Q: What does HSE06 give for Rb<sub>3</sub>TeF [Pm-3m]?
A: The longitudinal speed of sound in a polycrystal is 3.004 km/s, the transverse speed of sound in a polycrystal is 1.759 km/s and the elastic Debye temperature is 178.7 K.

Task: estimate the SevenNet-0 (machine-learned potential) result for Rb<sub>2</sub>LiCdF<sub>6</sub> [Fm-3m].
Answer: longitudinal speed of sound in a polycrystal 3.667 km/s, transverse speed of sound in a polycrystal 1.786 km/s and elastic Debye temperature 236.8 K

Task: estimate the PBEsol result for Fe<sub>2</sub>Pd<sub>7</sub> [Fmmm].
Answer: longitudinal speed of sound in a polycrystal 5.084 km/s, transverse speed of sound in a polycrystal 2.514 km/s and elastic Debye temperature 348.3 K

Task: estimate the HSE06 result for Ta<sub>10</sub>IrPd [P-1].
Answer: longitudinal speed of sound in a polycrystal 4.534 km/s, transverse speed of sound in a polycrystal 2.306 km/s and elastic Debye temperature 297.2 K